Formula; Space group; Theory; Remark; Result
trigonal K₂NaRhH₆; P3̄m1; BLYP; -; "shear modulus (Hill average) 8.53 GPa; Young's modulus (Hill average) 20.87 GPa; elastic constant C11 27.83 GPa; elastic constant C12 6.89 GPa; elastic constant C13 -0.20 GPa; elastic constant C33 45.02 GPa"
WVRu6; P-6m2; PET-MAD-S 1.6 (machine-learned potential); -; "shear modulus (Hill average) 97.96 GPa; Young's modulus (Hill average) 259.7 GPa; elastic constant C11 362.4 GPa; elastic constant C12 193.7 GPa; elastic constant C13 163.4 GPa; elastic constant C33 473.7 GPa"
Al3B2As4Sb; R3m; PET-MAD-S 1.6 (machine-learned potential); -; "shear modulus (Hill average) 46.15 GPa; Young's modulus (Hill average) 115.7 GPa; elastic constant C11 131.3 GPa; elastic constant C12 39.63 GPa; elastic constant C13 45.05 GPa; elastic constant C33 191.8 GPa"
orthorhombic Cd₇S₄Se₃; Imm2; Stillinger-Weber (force field); -; "shear modulus (Hill average) 36.71 GPa; Young's modulus (Hill average) 90.87 GPa; Poisson's ratio (Hill average) 0.237; longitudinal speed of sound in a polycrystal 4.507 km/s; transverse speed of sound in a polycrystal 2.644 km/s; elastic Debye temperature 294.5 K"
monoclinic Sr₂Ag₂HfSe₅; C2/m; PET-MAD-S 1.6 (machine-learned potential); -; "shear modulus (Hill average) 26.67 GPa; Young's modulus (Hill average) 69.17 GPa; Poisson's ratio (Hill average) 0.297; longitudinal speed of sound in a polycrystal 3.817 km/s; transverse speed of sound in a polycrystal 2.052 km/s; elastic Debye temperature 232.4 K"
tetragonal Ag₂SbAlTe₄; I4̄; PET-OMat-S (machine-learned potential); doubtful: the cell is unstable against strain in DFT; "shear modulus (Hill average) 6.36 GPa; Young's modulus (Hill average) 18.05 GPa; elastic constant C11 43.95 GPa; elastic constant C12 32.68 GPa; elastic constant C13 33.59 GPa; elastic constant C33 47.83 GPa"
Cs2MgI2Cl2; I4/mmm; PBEsol; -; "shear modulus (Hill average) 7.38 GPa; Young's modulus (Hill average) 19.26 GPa; elastic constant C11 32.05 GPa; elastic constant C12 17.35 GPa; elastic constant C13 6.35 GPa; elastic constant C33 26.88 GPa"
monoclinic Ag₂PbZrS₂Se₂; C2; PET-MAD-S 1.6 (machine-learned potential); -; "shear modulus (Hill average) 6.98 GPa; Young's modulus (Hill average) 19.22 GPa; Poisson's ratio (Hill average) 0.378; longitudinal speed of sound in a polycrystal 2.455 km/s; transverse speed of sound in a polycrystal 1.089 km/s; elastic Debye temperature 123.5 K"
tetragonal YAuZnAl₂; I4mm; MACE-MPA-0 (machine-learned potential); -; "shear modulus (Hill average) 37.93 GPa; Young's modulus (Hill average) 100.0 GPa; elastic constant C11 117.8 GPa; elastic constant C12 68.12 GPa; elastic constant C13 78.77 GPa; elastic constant C33 146.9 GPa"
orthorhombic Mn₄Fe₂SiGe₅; Immm; SevenNet-0 (machine-learned potential); -; "shear modulus (Hill average) 40.19 GPa; Young's modulus (Hill average) 109.6 GPa; highest zone-centre vibration of the computed cell 316.5 cm⁻¹; energy of mixing from Mn2FeGe3 and Mn2FeSi3 in the Cmmm structure 5.677 meV/atom; Poisson's ratio (Hill average) 0.363; longitudinal speed of sound in a polycrystal 5.272 km/s"
hexagonal NbRu₄Mo; P6̄m2; PBEsol; -; "shear modulus (Hill average) 121.6 GPa; Young's modulus (Hill average) 320.2 GPa; Drude plasma energy (mean over directions) 4.417 eV; Drude plasma energy (in the basal plane) 3.833 eV; Drude plasma energy (along c) 5.399 eV; resistivity times mean free path, ρλ (mean over directions) 13.95 10⁻¹⁶ Ω m²"
cubic Co₄HfGa₃; Im3̄m; MACE-MPA-0 (machine-learned potential); -; "shear modulus (Hill average) 69.19 GPa; Young's modulus (Hill average) 183.0 GPa; highest zone-centre vibration of the computed cell 236.3 cm⁻¹; energy of mixing from CoGa and CoHf in the Pm-3m structure -25.50 meV/atom; Poisson's ratio (Hill average) 0.322; longitudinal speed of sound in a polycrystal 5.120 km/s"